{"compound": "gallium and tantalum co-doped ZrO2, monoclinic P21/c polymorph, 12.5% and 12.5% of cation sites respectively", "system": "fully relaxed, single Zr24Ga4Ta4O64 SQS", "method": "PBEsol", "remark": "not checked against measurements", "shortest cell edge in the pseudocubic setting [Å]": 5.079, "second-longest pseudocubic lattice parameter [Å]": 5.121, "longest pseudocubic lattice parameter [Å]": 5.298}
{"compound": "antipolar Pbca phase of HfO2 with 6.25% Si substitution on the cation sublattice", "system": "on a (111) polar-phase template at -1% epitaxial strain, in its own energetically favored orientation, one Hf30Si2O64 quasirandom configuration", "method": "r2SCAN", "remark": "not checked against measurements", "shortest cell edge in the pseudocubic setting [Å]": 4.981, "second-longest pseudocubic lattice parameter [Å]": 5.031, "longest pseudocubic lattice parameter [Å]": 5.198}
{"compound": "nonpolar orthorhombic Pbcn HfO2 co-doped with 6.25 cat.% Y and 6.25 cat.% Sc and charge-compensated by vacancies on 3.12% of the oxygen sites", "system": "fully relaxed, single Hf28Y2Sc2O62 SQS", "method": "r2SCAN+rVV10", "remark": "not checked against measurements", "shortest cell edge in the pseudocubic setting [Å]": 4.980, "second-longest pseudocubic lattice parameter [Å]": 5.196, "longest pseudocubic lattice parameter [Å]": 5.615}
{"compound": "monoclinic (P21/c) HfO2 with Ge on 25% of the cation sites", "system": "stress-free, one quasi-random Hf24Ge8O64 cell", "method": "r2SCAN", "remark": "not checked against measurements; the monoclinic phase is strongly distorted", "shortest cell edge in the pseudocubic setting [Å]": 4.986, "second-longest pseudocubic lattice parameter [Å]": 5.024, "longest pseudocubic lattice parameter [Å]": 5.364}
{"compound": "La,Y-codoped t-ZrO2 (P42/nmc) with 3.12% La and 3.12% Y on the cation sublattice and 1.56% of O sites vacant for charge compensation", "system": "fully relaxed, single Zr30LaYO63 SQS", "method": "LDA", "remark": "not checked against measurements", "shortest cell edge in the pseudocubic setting [Å]": 5.056, "second-longest pseudocubic lattice parameter [Å]": 5.060, "longest pseudocubic lattice parameter [Å]": 5.118}
{"compound": "antipolar orthorhombic (Pbca) Hf0.5Zr0.5O2 with Cd on 9.38% of the cation sites and compensating vacancies on 4.69% of the O sites", "system": "stress-free, one quasi-random Zr15Hf14Cd3O61 cell", "method": "r2SCAN+rVV10", "remark": "not checked against measurements", "shortest cell edge in the pseudocubic setting [Å]": 5.044, "second-longest pseudocubic lattice parameter [Å]": 5.114, "longest pseudocubic lattice parameter [Å]": 5.200}
{"compound": "antipolar orthorhombic Pbca ZrO2 with a dysprosium cation fraction of 6.25% and a compensating oxygen-vacancy concentration of 1.56% of O sites", "system": "fully relaxed, single Zr30Dy2O63 SQS", "method": "r2SCAN", "remark": "not checked against measurements", "shortest cell edge in the pseudocubic setting [Å]": 5.063, "second-longest pseudocubic lattice parameter [Å]": 5.128, "longest pseudocubic lattice parameter [Å]": 5.283}
{"compound": "P21/c monoclinic phase of Hf0.5Zr0.5O2 with Ti dopants occupying 6.25% of cation sites", "system": "on a (111) polar-phase template at +1% epitaxial strain, in its own energetically favored orientation, one Hf15Zr15Ti2O64 quasirandom configuration", "method": "PBEsol", "remark": "not checked against measurements", "shortest cell edge in the pseudocubic setting [Å]": 4.904, "second-longest pseudocubic lattice parameter [Å]": 5.067, "longest pseudocubic lattice parameter [Å]": 5.278}
{"compound": "gallium-doped tetragonal ZrO2 (space group P42/nmc) with Ga on 6.25% of its cation sites and compensating vacancies on 1.56% of its O sites", "system": "on a (001) polar-phase template at -2% epitaxial strain, in its own energetically favored orientation, one Zr30Ga2O63 quasirandom configuration", "method": "PBEsol", "remark": "not checked against measurements", "shortest cell edge in the pseudocubic setting [Å]": 4.940, "second-longest pseudocubic lattice parameter [Å]": 5.101, "longest pseudocubic lattice parameter [Å]": 5.142}
{"compound": "Pca2₁ Hf0.5Zr0.5O2 with 6.25% Y on cation sites, compensated by vacancies on 1.56% of O sites", "system": "on a (001) polar-phase template at 0% epitaxial strain, in its own energetically favored orientation, one Hf15Zr15Y2O63 quasirandom configuration", "method": "r2SCAN+rVV10", "remark": "not checked against measurements", "shortest cell edge in the pseudocubic setting [Å]": 5.055, "second-longest pseudocubic lattice parameter [Å]": 5.092, "longest pseudocubic lattice parameter [Å]": 5.262}
{"compound": "tetragonal (P42/nmc) HfO2 with La on 12.5% of the cation sites and compensating vacancies on 3.12% of the O sites", "system": "clamped to the polar phase's (111) plane at +2% biaxial strain, in its own lowest orientation, one quasi-random Hf28La4O62 cell", "method": "LDA", "remark": "not checked against measurements; the tetragonal cell is distorted, and is tetragonal only on average", "shortest cell edge in the pseudocubic setting [Å]": 5.119, "second-longest pseudocubic lattice parameter [Å]": 5.119, "longest pseudocubic lattice parameter [Å]": 5.165}
{"compound": "non-polar orthorhombic (Pbcn) HfO2 with Al on 12.5% of the cation sites, Ce on 6.25% of the cation sites and compensating vacancies on 3.12% of the O sites", "system": "stress-free, one quasi-random Hf26Al4Ce2O62 cell", "method": "r2SCAN", "remark": "not checked against measurements", "shortest cell edge in the pseudocubic setting [Å]": 4.905, "second-longest pseudocubic lattice parameter [Å]": 5.190, "longest pseudocubic lattice parameter [Å]": 5.650}
{"compound": "Al,Ti-codoped t-HfO2 (P42/nmc) with 6.25% Al and 3.12% Ti on the cation sublattice and 1.56% of O sites vacant for charge compensation", "system": "fully relaxed, single Hf29Al2TiO63 SQS", "method": "LDA", "remark": "not checked against measurements; the tetragonal cell is distorted, and is tetragonal only on average", "shortest cell edge in the pseudocubic setting [Å]": 4.992, "second-longest pseudocubic lattice parameter [Å]": 5.005, "longest pseudocubic lattice parameter [Å]": 5.108}
{"compound": "P21/c monoclinic phase of Hf0.5Zr0.5O2 with Si dopants occupying 6.25% of cation sites", "system": "on a (111) polar-phase template at -2% epitaxial strain, in its own energetically favored orientation, one Hf15Zr15Si2O64 quasirandom configuration", "method": "r2SCAN", "remark": "not checked against measurements; the monoclinic phase is strongly distorted", "shortest cell edge in the pseudocubic setting [Å]": 5.028, "second-longest pseudocubic lattice parameter [Å]": 5.159, "longest pseudocubic lattice parameter [Å]": 5.380}
{"compound": "monoclinic (P21/c) Hf0.5Zr0.5O2 with Fe on 18.8% of the cation sites and compensating vacancies on 4.69% of the O sites", "system": "stress-free, one quasi-random Hf13Zr13Fe6O61 cell", "method": "PBEsol", "remark": "not checked against measurements; an electronic state is unsure", "shortest cell edge in the pseudocubic setting [Å]": 5.108, "second-longest pseudocubic lattice parameter [Å]": 5.133, "longest pseudocubic lattice parameter [Å]": 5.276}
{"compound": "antipolar orthorhombic (Pbca) HfO2 with La on 6.25% of the cation sites and compensating vacancies on 1.56% of the O sites", "system": "stress-free, one quasi-random Hf30La2O63 cell", "method": "LDA", "remark": "not checked against measurements", "shortest cell edge in the pseudocubic setting [Å]": 4.977, "second-longest pseudocubic lattice parameter [Å]": 5.045, "longest pseudocubic lattice parameter [Å]": 5.204}
{"compound": "tetragonal (P42/nmc) Hf0.5Zr0.5O2 with Nb on 12.5% of the cation sites and N on 6.25% of the anion sites", "system": "stress-free, one quasi-random Hf14Zr14Nb4O60N4 cell", "method": "PBEsol", "remark": "not checked against measurements", "shortest cell edge in the pseudocubic setting [Å]": 5.056, "second-longest pseudocubic lattice parameter [Å]": 5.068, "longest pseudocubic lattice parameter [Å]": 5.201}
{"compound": "Lu+Nb co-substituted ZrO2 with the tetragonal P42/nmc structure (cation-site fractions: 6.25% Lu, 6.25% Nb)", "system": "fully relaxed, single Zr28Lu2Nb2O64 SQS", "method": "r2SCAN+rVV10", "remark": "not checked against measurements", "shortest cell edge in the pseudocubic setting [Å]": 5.082, "second-longest pseudocubic lattice parameter [Å]": 5.094, "longest pseudocubic lattice parameter [Å]": 5.199}
{"compound": "antipolar orthorhombic (Pbca) ZrO2 with Si on 12.5% of the cation sites, with the dopants filling adjacent cation planes in turn, normal to the polar phase's c axis", "system": "no external stress, supercell composition Zr28Si4O64", "method": "LDA", "remark": "not checked against measurements", "shortest cell edge in the pseudocubic setting [Å]": 4.971, "second-longest pseudocubic lattice parameter [Å]": 5.003, "longest pseudocubic lattice parameter [Å]": 5.176}
{"compound": "monoclinic HfO2 (P21/c) with uncompensated O vacancies on 3.12% of O sites", "system": "in its most stable orientation for a coherent match to the (111) plane of the polar polymorph under 0% biaxial strain, Hf32O62 supercell", "method": "LDA", "remark": "not checked against measurements; the monoclinic phase is strongly distorted", "shortest cell edge in the pseudocubic setting [Å]": 5.012, "second-longest pseudocubic lattice parameter [Å]": 5.120, "longest pseudocubic lattice parameter [Å]": 5.311}
{"compound": "Pca2₁ Hf0.5Zr0.5O2 with 6.25% Ga on cation sites, compensated by vacancies on 1.56% of O sites", "system": "on a (001) polar-phase template at +1% epitaxial strain, in its own energetically favored orientation, one Hf15Zr15Ga2O63 quasirandom configuration", "method": "r2SCAN+rVV10", "remark": "not checked against measurements", "shortest cell edge in the pseudocubic setting [Å]": 5.004, "second-longest pseudocubic lattice parameter [Å]": 5.077, "longest pseudocubic lattice parameter [Å]": 5.296}
{"compound": "Lu/Nb-codoped ZrO2 in the antipolar Pbca phase, 12.5 cation% Lu and 12.5 cation% Nb", "system": "fully relaxed, single Zr24Lu4Nb4O64 SQS", "method": "PBEsol", "remark": "not checked against measurements", "shortest cell edge in the pseudocubic setting [Å]": 5.019, "second-longest pseudocubic lattice parameter [Å]": 5.076, "longest pseudocubic lattice parameter [Å]": 5.243}
{"compound": "antipolar Hf0.5Zr0.5O2 (orthorhombic, Pbca, No. 61) with cation-site occupancies of 6.25% Al and 3.12% Si and a compensating O-site vacancy fraction of 1.56%", "system": "fully relaxed, single Zr15Hf14Al2SiO63 SQS", "method": "r2SCAN+rVV10", "remark": "not checked against measurements", "shortest cell edge in the pseudocubic setting [Å]": 5.008, "second-longest pseudocubic lattice parameter [Å]": 5.048, "longest pseudocubic lattice parameter [Å]": 5.183}
{"compound": "tetragonal (P42/nmc) ZrO2 with Ba on 3.12% of the cation sites and compensating vacancies on 1.56% of the O sites", "system": "clamped to the polar phase's (001) plane at 0% biaxial strain, in its own lowest orientation, one quasi-random Zr31BaO63 cell", "method": "PBEsol", "remark": "not checked against measurements; the tetragonal cell is distorted, and is tetragonal only on average; the atoms moved further after the cell was relaxed, which leaves some stress", "shortest cell edge in the pseudocubic setting [Å]": 5.052, "second-longest pseudocubic lattice parameter [Å]": 5.097, "longest pseudocubic lattice parameter [Å]": 5.276}